[r2SCAN on HSE06 geometries] 4H-SiC, vacancy–H complex (V_Si–Hᵢ), 4H polytype, charge -2, spin 1/2, on the quasi-cubic site of Si, about C1 symmetry, nucleus: C with 3 Si at 1.83 to 1.84 Å, with the most spin (remark: in a test radical the isotropic part was over 25% off the all-electron value): ¹³C isotropic hyperfine parameter a_iso = 152 MHz, b(¹³C) (where A∥ = a + 2b) = 59.7 MHz